Simulation summary

Task: estimate the r2SCAN on r2SCAN+rVV10 geometries result for a C atom (bonded to 2 H, and to 2 Si and Ti of the surface) of intact adsorbed CH2 on bare, unpassivated (001) surface of the C54 polymorph of TiSi2 (0.64 nm⁻² coverage) (remark: the thin slab distorts; the surface is metastable, as it has a lower form).
Answer: atoms-in-molecules (AIM) charge on C in the ground state -1.36 e, Bader charge on C in the core-hole state, including the charge of the hole -1.68 e and extra electrons in the adsorbate's Bader volumes with the core hole relative to the ground state (overestimate of charge transfer) 0.56

Task: estimate the r2SCAN on r2SCAN+rVV10 geometries result for a C atom (in C11H10Co2O5; bonded to 3 H and C; one of 3 alike) of the adsorbed product of the step CCTBA → CO* + C11H10Co2O5* (CCTBA dissociates at its Co-C bond) on clean (0001) face of Al2O3 in the alpha phase (0.73 nm⁻² coverage) (remark: the product may have lower forms).
Answer: atoms-in-molecules (AIM) charge on C in the ground state 0.06 e, Bader charge on C in the core-hole state, including the charge of the hole -1.06 e, extra electrons in the adsorbate's Bader volumes with the core hole relative to the ground state (overestimate of charge transfer) 0.13 and range (max − min) of C 1s shifts over like atoms in the initial-state approximation 0.15 eV

Task: estimate the r2SCAN on r2SCAN+rVV10 geometries result for a C atom (bonded to 2 H, C and Al; one of 3 alike) of intact adsorbed AlEt3 on clean Ge(100)-p(2×2) surface with asymmetric dimers (0.78 nm⁻² coverage) (remark: at best metastable, as a reacted form is lower).
Answer: atoms-in-molecules (AIM) charge on C in the ground state -0.55 e, Bader charge on C in the core-hole state, including the charge of the hole -1.31 e, extra electrons in the adsorbate's Bader volumes with the core hole relative to the ground state (overestimate of charge transfer) 0.19 and range (max − min) of C 1s shifts over like atoms in the initial-state approximation 0.53 eV

Task: estimate the r2SCAN on r2SCAN+rVV10 geometries result for a C atom (in CH3; bonded to 3 H, and to Al of the surface) of the adsorbed product of the step Pt(MeCp)Me3 → Pt(MeCp)Me2* + Me* on clean Al(111) (0.91 nm⁻² coverage) (remark: the product may have lower forms).
Answer: atoms-in-molecules (AIM) charge on C in the ground state -0.70 e, Bader charge on C in the core-hole state, including the charge of the hole -1.34 e and extra electrons in the adsorbate's Bader volumes with the core hole relative to the ground state (overestimate of charge transfer) 0.44

Q: What does r2SCAN on r2SCAN+rVV10 geometries give for a C atom (bonded to 2 H and 2 C) of intact adsorbed (3-aminopropyl)triethoxysilane on dehydrated a-SiO2 (strained, exposed Si sites, 1.4 free OH nm⁻²) (0.69 nm⁻² coverage) (remark: one small patch, and a learned potential made the glass; the surface is metastable, as it has a lower form)?
A: The atoms-in-molecules (AIM) charge on C in the ground state is 0.06 e, the Bader charge on C in the core-hole state, including the charge of the hole is -1.04 e and the extra electrons in the adsorbate's Bader volumes with the core hole relative to the ground state (overestimate of charge transfer) is 0.09.

Task: estimate the r2SCAN on r2SCAN+rVV10 geometries result for a C atom (bonded to 3 H and Si; one of 3 alike) of intact adsorbed SiHMe3 on bare monoclinic-phase HfO2 (001) substrate (0.95 nm⁻² coverage) (remark: the surface is metastable, as it has a lower form; at best metastable, as a reacted form is lower).
Answer: atoms-in-molecules (AIM) charge on C in the ground state -0.81 e, Bader charge on C in the core-hole state, including the charge of the hole -1.42 e, extra electrons in the adsorbate's Bader volumes with the core hole relative to the ground state (overestimate of charge transfer) 0.09 and range (max − min) of C 1s shifts over like atoms in the initial-state approximation 0.08 eV

Task: estimate the r2SCAN on r2SCAN+rVV10 geometries result for a C atom (bonded to N and 3 C) of intact adsorbed Ta(NtBu)(NEt2)3 on bare (010) surface of NiSi (space group Pnma, b < a and b < c) (0.44 nm⁻² coverage) (remark: the thin slab distorts; the surface is metastable, as it has a lower form; the hole is probably overscreened in this small cell; a charge-transfer final state, so the main line may lie higher).
Answer: Bader charge on C in the core-hole state, including the charge of the hole -0.64 e and extra electrons in the adsorbate's Bader volumes with the core hole relative to the ground state (overestimate of charge transfer) 0.48

Task: estimate the r2SCAN on r2SCAN+rVV10 geometries result for a C atom (in C7H11NZr; bonded to 3 H and N; one of 2 alike) of the adsorbed product of the step O-H* + O-Zr(C5H5)(NMe2)2* → (O)2Zr(C5H5)(NMe2)* + HNMe2 (earlier: ZrCp(NMe2)3 binds at O-H and loses NMe2 as HNMe2) on a-InGaZnO4 (6.9 OH/nm²) (0.86 nm⁻² coverage) (remark: one small patch, and a learned potential made the glass; the surface is metastable, as it has a lower form; the product may have lower forms).
Answer: atoms-in-molecules (AIM) charge on C in the ground state 0.29 e, Bader charge on C in the core-hole state, including the charge of the hole -0.77 e, extra electrons in the adsorbate's Bader volumes with the core hole relative to the ground state (overestimate of charge transfer) 0.14 and range (max − min) of C 1s shifts over like atoms in the initial-state approximation 0.08 eV

Task: estimate the r2SCAN on r2SCAN+rVV10 geometries result for a C atom (in C10H9Ru; bonded to 2 C and Ru, and to Pt of the surface) of the adsorbed product of the step RuCp2 → C10H9Ru* + H* (RuCp2 dissociates at a C-H bond of a ring) on Pt(111), with a quarter layer of O in fcc hollows (2×2) (coverage 0.94 per nm²) (remark: the program warned about the relaxation's electronic state; the product may have lower forms).
Answer: atoms-in-molecules (AIM) charge on C in the ground state -0.11 e, Bader charge on C in the core-hole state, including the charge of the hole -1.01 e and extra electrons in the adsorbate's Bader volumes with the core hole relative to the ground state (overestimate of charge transfer) 0.98

Task: estimate the r2SCAN on r2SCAN+rVV10 geometries result for a C atom (in C8H26HfN4; bonded to 3 H and N; C-N 1.46 Å) of reacted Hf(NMe2)4 (turned into C8H26HfN4 (with H2 from the slab, on O)) on a-Ta2O5 (4.7 OH/nm²) (0.79 nm⁻² coverage) (remark: one small patch, and a learned potential made the glass; the surface is metastable, as it has a lower form; other products may be lower).
Answer: atoms-in-molecules (AIM) charge on C in the ground state 0.37 e, Bader charge on C in the core-hole state, including the charge of the hole -0.79 e and extra electrons in the adsorbate's Bader volumes with the core hole relative to the ground state (overestimate of charge transfer) 0.08

Q: What does DFT-r2SCAN give for vanadium incorporated on the Si sublattice neighboring B incorporated on the Si sublattice in 4H-carborundum (4H polytype, charge state 0, first Si site: 4 C neighbours at 1.89–1.90 Å, second Si site: 4 C neighbours at 1.88–1.89 Å)?
A: The Q_C (Bader, single atom at r = 1.1 Å from the defect centre) is -2.12 e, the Q_C (Bader, single atom at r = 1.9 Å from the defect centre) is -2.57 e, the average net Bader charge of 2 carbon atoms at a distance of 2.5 Å from the defect centre is -2.35 e, the average net Bader charge of 2 silicon atoms at a distance of 2.6 Å from the defect centre is 2.71 e, the average net Bader charge of 2 carbon atoms at a distance of 2.8 Å from the defect centre is -2.58 e and the Q_C (Bader, single atom at r = 3.3 Å from the defect centre) is -2.37 e.

Task: estimate the r2SCAN on r2SCAN+rVV10 geometries result for a C atom (in C4H10Al; bonded to 2 H, C and Al; one of 2 alike) of the adsorbed product of the step O-H* + AlEt3 → O-AlEt2* + C2H6 on OH-terminated m-ZrO2(001) (7.5 bridging OH nm⁻²) (0.93 nm⁻² coverage) (remark: the product may have lower forms).
Answer: atoms-in-molecules (AIM) charge on C in the ground state -0.63 e, Bader charge on C in the core-hole state, including the charge of the hole -1.30 e, extra electrons in the adsorbate's Bader volumes with the core hole relative to the ground state (overestimate of charge transfer) 0.10 and range (max − min) of C 1s shifts over like atoms in the initial-state approximation 0.16 eV

Q: What does r2SCAN on r2SCAN+rVV10 geometries give for a C atom (in C6H16NSi; bonded to 3 H and C; one of 4 alike) of reacted SiH3(NiPr2) (split into C6H16NSi (on Ga and O) and H (on Ga)) on bare (010) β-Ga2O3 (0.73 nm⁻² coverage) (remark: the surface is metastable, as it has a lower form; other products may be lower)?
A: The atoms-in-molecules (AIM) charge on C in the ground state is -0.01 e, the Bader charge on C in the core-hole state, including the charge of the hole is -1.10 e, the extra electrons in the adsorbate's Bader volumes with the core hole relative to the ground state (overestimate of charge transfer) is 0.17 and the range (max − min) of C 1s shifts over like atoms in the initial-state approximation is 0.24 eV.

Task: estimate the r2SCAN on r2SCAN+rVV10 geometries result for a C atom (bonded to 3 H and Hf) of intact adsorbed Hf(MeCp)2Me(OMe) on (2×2)-O_hcp/Ru(0001) at θ_O = 0.25 (0.57 nm⁻² coverage) (remark: at best metastable, as a reacted form is lower).
Answer: atoms-in-molecules (AIM) charge on C in the ground state -0.35 e, Bader charge on C in the core-hole state, including the charge of the hole -1.22 e and extra electrons in the adsorbate's Bader volumes with the core hole relative to the ground state (overestimate of charge transfer) 0.45

Task: estimate the r2SCAN on r2SCAN+rVV10 geometries result for a C atom (in CH3; bonded to 3 H, and to 3 W of the surface; one of 3 alike) of the adsorbed product of the step AlMe* → Al* + Me* (earlier: AlMe3 monomer dissociates at its bond to Me, then the fragment gives Me to the face) on clean W(110) (0.88 nm⁻² coverage) (remark: the product may have lower forms).
Answer: atoms-in-molecules (AIM) charge on C in the ground state -0.63 e, Bader charge on C in the core-hole state, including the charge of the hole -1.32 e, extra electrons in the adsorbate's Bader volumes with the core hole relative to the ground state (overestimate of charge transfer) 0.64 and range (max − min) of C 1s shifts over like atoms in the initial-state approximation 0.10 eV

Task: estimate the r2SCAN on r2SCAN+rVV10 geometries result for a C atom (bonded to 2 H and 2 C) of intact adsorbed EtCOOH on bare anatase TiO2(101) (coverage 0.86 per nm²).
Answer: atoms-in-molecules (AIM) charge on C in the ground state 0.01 e, Bader charge on C in the core-hole state, including the charge of the hole -1.06 e and extra electrons in the adsorbate's Bader volumes with the core hole relative to the ground state (overestimate of charge transfer) 0.11

Task: estimate the r2SCAN on r2SCAN+rVV10 geometries result for a C atom (bonded to 3 H and O) of intact adsorbed MeOH on bare zinc-blende ZnS(110) (coverage 0.82 per nm²).
Answer: atoms-in-molecules (AIM) charge on C in the ground state 0.52 e, Bader charge on C in the core-hole state, including the charge of the hole -0.59 e and extra electrons in the adsorbate's Bader volumes with the core hole relative to the ground state (overestimate of charge transfer) 0.15